Calculated properties

Pb2SSe, sheet, -1.5% biaxial strain in its plane
functional: WC
elastic strain energy: 5.774 meV per atom
average in-plane stress σ2D (+ tensile, − compressive): -1.404 N/m

SnGeSi (space group Pmm2), -1.5% uniaxial strain parallel to [001]
functional: GFN1-xTB (tight binding)
elastic strain energy: 0.818 meV per atom
axial stress under uniaxial loading (tensile positive): -0.718 GPa

SnZnSeTe (space group Pm), (001) in-plane biaxial strain of -1%
functional: PET-OMat-S (machine-learned potential)
elastic strain energy: 0.972 meV per atom
mean in-plane stress σ∥ (positive = tensile): -0.512 GPa

PbSnCl₄, two-dimensional crystal, uniaxial Δa/a0 = +1%, with a the shortest lattice vector
functional: PBEsol
elastic strain energy: 0.052 meV per atom
uniaxial stress as force per unit width (positive for tension): 0.159 N/m

VTaO₄ (space group I4₁md), +2% biaxial (001) strain at constant perpendicular cell length
functional: PBEsol
remark: doubtful
elastic strain energy: 13.15 meV per atom

ZrSi₅N₈ (space group I-4), uniaxial [100] strain of +1.6%, laterally clamped
functional: PBE
elastic strain energy: 2.322 meV per atom
axial stress under uniaxial loading (tensile positive): 4.365 GPa

ordered Sn₀.₂₅Si₀.₇₅ (space group P-4m2), (110) in-plane biaxial strain of +2%
functional: PBEsol
elastic strain energy: 7.069 meV per atom
mean in-plane stress σ∥ (positive = tensile): 2.350 GPa

InGaN2 (space group Cm), -1.2% biaxial strain in the (010) plane
functional: PET-OMAD-S (machine-learned potential)
elastic strain energy: 3.471 meV per atom
mean in-plane stress σ∥ (positive = tensile): -3.466 GPa

In2SSe2 (space group P-3m1), +2% biaxial strain in the (0001) plane, other dimensions held
functional: PBE+D3(BJ)
elastic strain energy: 7.462 meV per atom
mean in-plane stress σ∥ (positive = tensile): 2.365 GPa

RuCoNiSi₆ (space group P3m1), uniaxial [0001] strain of -2.25%, laterally clamped
functional: PBE
remark: doubtful
elastic strain energy: 5.847 meV per atom

WSSe (space group P-3m1), +0.75% uniaxial strain parallel to [11-20]
functional: optB88-vdW
elastic strain energy: 0.704 meV per atom
axial stress under uniaxial loading (tensile positive): 1.463 GPa

WSnSe₄ (space group P-6m2), (0001) in-plane biaxial strain of +1.2%
functional: rev-vdW-DF2
remark: doubtful
elastic strain energy: 2.792 meV per atom

ordered HfSnS₃.₅Se₀.₅ (space group Cm), +2% biaxial (001) strain at constant perpendicular cell length
functional: PBEsol
elastic strain energy: 5.437 meV per atom
mean in-plane stress σ∥ (positive = tensile): 1.901 GPa

CuAu-ordered Ga2SbAs (space group P-4m2), -0.8% biaxial strain in the (110) plane
functional: LDA
elastic strain energy: 0.961 meV per atom
mean in-plane stress σ∥ (positive = tensile): -0.802 GPa

4H-silicon, +3% biaxial (11-20) strain at constant perpendicular cell length
functional: modified Tersoff (force field)
elastic strain energy: 25.63 meV per atom
mean in-plane stress σ∥ (positive = tensile): 6.318 GPa

beta-tin(IV) nitride (space group P6₃/m), +2% biaxial (11-20) strain at constant perpendicular cell length
functional: PET-OMat-S+D3(BJ) (machine-learned potential)
elastic strain energy: 10.71 meV per atom
mean in-plane stress σ∥ (positive = tensile): 4.993 GPa

GeSi₂ (space group Cm), +1% uniaxial strain parallel to [010]
functional: PBEsol
elastic strain energy: 0.964 meV per atom
axial stress under uniaxial loading (tensile positive): 1.467 GPa

Sn4S5Se3 (space group Cm), -1.5% biaxial strain in the (100) plane
functional: PBEsol
elastic strain energy: 2.543 meV per atom
mean in-plane stress σ∥ (positive = tensile): -1.113 GPa

LaAgO2 (space group R-3m), +1% uniaxial strain along [0001]
functional: LDA
elastic strain energy: 0.895 meV per atom
axial stress under uniaxial loading (tensile positive): 1.538 GPa

ordered Ba₀.₅Sr₀.₅NbO₃ (space group P4/mmm), applied [110]–[001] shear of +6.75%
functional: SevenNet-l3i5 (machine-learned potential)
elastic strain energy: 10.87 meV per atom
τ: 3.719 GPa

ordered W₀.₅Mo₀.₅N (space group Imm2), uniaxial [010] strain of +2.4%, laterally clamped
functional: MACE-MPA-0 (machine-learned potential)
elastic strain energy: 16.04 meV per atom
axial stress under uniaxial loading (tensile positive): 21.16 GPa

BaSrTi2O6 (space group P4/mmm), +1.5% biaxial strain in the (100) plane, other dimensions held
functional: PET-OMat-S (machine-learned potential)
elastic strain energy: 6.580 meV per atom
mean in-plane stress σ∥ (positive = tensile): 5.316 GPa

YSc4N5 (space group I4/m), +1% biaxial strain in the (110) plane
functional: r²SCAN
elastic strain energy: 3.300 meV per atom
mean in-plane stress σ∥ (positive = tensile): 4.285 GPa

baddeleyite-type hafnia, (001) in-plane biaxial strain of +1.5%
functional: PBEsol
elastic strain energy: 6.545 meV per atom
mean in-plane stress σ∥ (positive = tensile): 6.344 GPa